DFT results

Within MS-PBEl, the neutral Te vacancy in Zr2BTe [P6_3/mmc] (32-site supercell) is found to have a density of states within about 0.4 eV of the Fermi level of 0.501 states/eV per atom.
A substitutional Al impurity at the In site in SrMg5In2 [Immm] (substitution level 1/6) was studied in PET-OMat-S (machine-learned potential) (remark: doubtful: it relaxed to a cell whose proportions differ from the given one's by over 8%), where its substitution energy equals 0.42 eV.
Within r²SCAN, the (100) facet of PtSn2 [P2_1/c] (t_film = 12.1 Å) is found to have a density of states within about 0.2 eV of the Fermi level of 0.464 states/eV per atom.
A substitutional Ga impurity at the Zn site in AgZn4In [F-43m] (substitution level 1/16) was studied in r²SCAN (remark: doubtful), where its substitution energy equals 0.26 eV.
The neutral Zn vacancy in V4ZnC2S [P-6m2] (32-site supercell) was studied in BEEF-vdW, where its density of states within about 0.4 eV of the Fermi level equals 0.721 states/eV per atom.
The neutral S vacancy (site 1 of 6) in CdHg3Zn2S6 [P3m1] (pure-element reservoirs, 36-atom supercell) was studied in PBEsol, where its defect formation energy equals 1.57 eV.
Ir4P5N3 [P1] was studied in SevenNet-l3i5 (machine-learned potential), where its volume equals 13.3 Å³/atom.
The neutral Te vacancy (site 2 of 8) in WTiMo2Te8 [P1] (24-site supercell) was studied in rVV10 (remark: doubtful: it relaxed to a cell whose proportions differ from the given one's by over 8%), where its density of states within about 0.4 eV of the Fermi level equals 0.274 states/eV per atom.
Within r²SCAN, AgCuInGaSe2Te2 [C2] is found to have a volume of 27.6 Å³/atom.
RaCrS2 [P4/nmm] was studied in HSE06 (remark: doubtful), where its computed band gap equals 1.04 eV.
Within SG4, a neutral In-on-Al antisite (site 2 of 2) in InAlN2 [Pmn2_1] (32-site supercell) is found to have a computed widest gap near the Fermi level of 0.972 eV and a computed gap between filled and empty levels of 0.972 eV. Measurements on Al0.5In0.5N (alloy, wurtzite, P63mc) find an optical gap of 2.56 eV (film, sputtered on sapphire, degenerate n-type 10^20-10^21 cm-3, Burstein-Moss shifted).
A substitutional Nb impurity at the Sn site in rock-salt SnSe (with 25% niobium) was studied in r²SCAN0 (remark: doubtful: the moment doesn't fit the electron count, so bands are partly filled on this k-mesh), where its computed gap between filled and empty levels equals 0.000 eV, its net spin moment of the cell equals 1.25 μB and its largest spin moment on one atom equals 0.944 μB.
The (10-10) facet of Mn6Ge2P [P-62m] (t_film = 21.9 Å) was studied in HSEsol, where its density of states within about 0.2 eV of the Fermi level equals 0.420 states/eV per atom, its spin polarisation near the Fermi level equals -21.46 % and its largest spin moment on one atom equals 4.000 μB.
The neutral Hf vacancy (next to 3 C and 3 N) in Hf4Cr2CN5 [P-3m1] (pure-element reservoirs, 48-atom supercell) was studied in OFR2 (remark: doubtful: it includes the strain energy of another functional's geometry), where its defect formation energy equals 4.50 eV.
Within PBEsol, TiAl12 [Im-3] is found to have a bulk modulus of 85 GPa.
Cu2ZnCl4 [I-42m] was studied in r²SCAN, where its computed smallest direct gap equals 1.713 eV.
S [C2/c] was studied in r²SCAN+D3(BJ), where its hole mass (harmonic mean over directions) equals 0.469 m_e, its shear modulus (Hill average) equals 9.59 GPa, its Young's modulus (Hill average) equals 23.67 GPa and its Poisson's ratio (Hill average) equals 0.234. As measured, S (Fddd) has a Young's modulus of 19.5 GPa. As measured, S (amorphous, glassy) has a Poisson's ratio of 0.379 (273 K). As measured, S (orthorhombic, Fddd) has a shear modulus of 5.3 GPa (single crystal, 298 K, isotropic average).
Within PBEsol, the (11-20) facet of Mg3Ga [P-6m2] (t_film = 9.5 Å) (remark: doubtful) is found to have a density of states within about 0.2 eV of the Fermi level of 0.485 states/eV per atom.
The (0001) surface of Ca2RuZn6 [P-3m1] (11.6 Å film) was studied in HISS, where its computed band gap equals 0.00 eV.
Within PBEsol, a substitutional Cl impurity at the Te site (4-fold site) in Sc4N2Te3 [Pnma] (substitution level 1/12) (remark: doubtful) is found to have a net spin moment of the cell of 0.322 μB and a largest spin moment on one atom of 0.030 μB.
Ba2PbSrO4 [Cmmm] was studied in MACE-MPA-0 (machine-learned potential) (remark: doubtful: the cell and its end members may not have kept one structure), where its energy of mixing from Ba3SrO4 and Pb3SrO4 in the Cmmm structure equals -3.323 meV/atom.
Pd6CoAl2 [Fmmm] was studied in SOGGA, where its computed band gap equals 0.00 eV.
Within PET-OMAD-S (machine-learned potential), the (10-10) facet of Y2ZrZn3 [P-3m1] (t_film = 16.8 Å) is found to have a surface energy of 1.24 J/m2.
A substitutional Ba impurity at the Rb site in RbNa2Au3Bi2 [R-3m] (substitution level 1/4) was studied in r²SCAN (remark: doubtful: the k-mesh, or the interpolation on it, may be too coarse), where its mean distance from the doped site to its 18 nearest neighbours equals 3.969 Å and its change in volume per atom equals -3.255 %.